formula; symmetry; system; method; remark; result
monoclinic Sr2ZnPAs; P2_1/m; -; DFT (PBEsol); -; "hole conductivity effective mass (directional harmonic mean) 0.151 mₑ; arithmetic mean of the Voigt and Reuss shear moduli 17.78 GPa; Young's modulus (Voigt–Reuss–Hill average) 46.45 GPa; polycrystalline Poisson's ratio ν (Hill average) 0.306; isotropic aggregate V_P 3.857 km s⁻¹; speed of sound (shear waves, polycrystal) 2.037 km s⁻¹"
trigonal InGa5As6; P3m1; -; DFT (PBEsol); -; atomic volume 23.6 A^3/atom
K3RbSr4Bi4; I4mm; -; DFT (r2SCAN); -; enthalpy of formation -0.85 eV per atom
monoclinic ordered CsAuTe2.5Se0.5; C2; -; DFT (PBEsol); -; atomic volume 35.3 A^3/atom
monoclinic ordered BeSnP0.5As1.5; C2; -; hybrid DFT (HSE06); -; enthalpy of formation -0.27 eV per atom
tetragonal ZrPdNiSi2; I-4m2; -; SCAN; doubtful: it includes the strain energy of another functional's geometry; enthalpy of formation -0.84 eV per atom
trigonal CsMgSbBr6; P312; at 1.5 GPa; hybrid DFT (HSE06); -; calculated lowest direct band-gap energy E_dir 3.686 eV
rhombohedral ordered Ga0.5Al0.5N; R3m; at 6 GPa; G0W0+BSE; -; index of refraction at 589 nm (excitons included) 2.249
triclinic ordered Al2Se1.5S1.5; P1; -; r2SCAN+rVV10; -; electron effective mass 0.51 mₑ
rhombohedral NaPSe2; R-3m; -; DFT (r2SCAN); -; enthalpy of formation -0.42 eV per atom
monoclinic SnGe2Br6; C2/m; -; r2SCAN+rVV10; -; "theoretical density 4.447 g/cm3; mean NN distance 2.818 Å; a-axis lattice constant 17.27 Å; lattice parameter b 4.078 Å; c-axis length 8.013 Å; cell angle beta (conventional cell) 100.3 deg"
tetragonal Nb2IrCu; P4/mmm; -; hybrid DFT (HSE06); doubtful: it includes the strain energy of another functional's geometry; enthalpy of formation -0.23 eV per atom
trigonal KCdTlCl6; P312; -; r2SCAN+SOC; -; atomic volume 30.3 A^3/atom
orthorhombic SrMg3S4; Cmmm; -; DFT (PBEsol); -; "speed of sound (shear waves, polycrystal) 3.771 km s⁻¹; Debye temperature derived from elastic moduli 461.3 K"
tetragonal Rb2HgO2; I4/mmm; -3% biaxial strain in the (110) plane, other dimensions held; PET-OMat-S+D3(BJ) (machine-learned potential); -; "energy difference ΔE with respect to the unstrained lattice 11.99 meV per atom; direction-averaged in-plane stress σ_ip (positive for tension) -2.857 GPa"
rhombohedral ordered PbS0.25Se0.5Te0.25; R3m; -1.5% biaxial strain in the (11-20) plane; DFT (PBEsol); without LO-TO splitting; ω_max(Γ) 202 cm⁻¹